Simulation summary

ωB97M(2)//PBE0-D3(BJ) predicts that the gas-phase reaction GeCl(OiPr)3 → GeCl(OiPr)2 + OiPr (remark: not checked against measurements) has a ΔH_diss(298 K) of the bond of 391.1 kJ/mol.
PBE0-D3(BJ) predicts that the gas-phase reaction CoCl2(NH3) → CoCl2 + NH3 (remark: this method missed its lab check) has a ΔH_diss(298 K) of the bond of 105.3 kJ/mol and a ΔS(298 K, 1 bar) for the reaction of 108 J/(mol K).